DFT results

Crystal, Space group, System, Theory, Remark, Highest zone-center phonon [cm-1]
FeGa₂S₄, "P4̄2m, #111", at the lattice parameters of FeGa₂Se₄, MACE-MPA-0 (machine-learned potential), without LO-TO splitting, 272